DFT-r2SCAN run on Ca2HfTiO6 (P4/mbm) finished: energy relative to the I4/m order = 3.949 meV/atom